First-principles data

Crystal, System, Functional, Remark, Result
one arsenic atom incorporated on the tantalum sublattice of TaSi2 at 1.2 Å below the silicon-terminated (10-12) face, -, rev-vdW-DF2, "this method missed its lab check on pure metals; metastable, as the impurity lies lower away from the site", "ΔE_sub (As from AsH3(g) − 3/2 H2(g), Ta to Ta(s)) 1.62 eV"
N in place of one Ti atom 4.6 Å below the Si/Ti-terminated C54-TiSi2(131) surface, "axes a < b < c, N relaxes off the site", rev-vdW-DF2, this method missed its lab check on pure metals, "ΔE_sub (N from NH3(g) − 3/2 H2(g), Ti to Ti(s)) 4.22 eV"